Computed values

| crystal | case | method | remark | energy of the +1/0 charge transition level above the valence-band maximum of silicon [eV] | energy of the +1/-1 charge transition level above the valence-band maximum of silicon [eV] |
|---|---|---|---|---|---|
| N vacancy close to the Si(001)/Si$_{3}$N$_{4}$ interface | 2.1 Å into the a-Si$_{3}$N$_{4}$ from interface 1 | TASK | one site in one model; one charge is only metastable; the defect moves or rebonds away from this site; the same calculation in HSE06 missed its lab check | 1.55 | 1.36 |